Simulation summary

MS-B86bl run on BrClFrI (R3m), substitutional tellurium on the iodine site (TeI), substitution level 1/8 finished: calculated maximum gap around the Fermi energy = 1.433 eV, calculated occupied-unoccupied gap = 0.000 eV
HSE run on MgSn₄Te₅ (C2/m), neutral tin vacancy (VSn) (site 1 of 2), periodic cell with 30 atoms finished: calculated maximum gap around the Fermi energy = 0.559 eV, calculated occupied-unoccupied gap = 0.000 eV